Calculated properties

formula, case, method, remark, IP [eV]
Bi5SbS3Te6, "neutral point defect V(S) (site 1 of 3) in a sheet, 30-atom host supercell", DFT-r2SCAN, "doubtful: the cells may differ in a second way, such as a distortion that only some of them made, so their differences needn't come from the stated change", 5.03